{"formula": "Al", "sg": "Fm-3m", "case": "Ca on Al's site", "xc": "r²SCAN", "local magnetic moment on Ca [μ_B]": 0, "Ω_rel [Å^3]": 17.6, "closest Ca-Al contact [Å]": 2.94}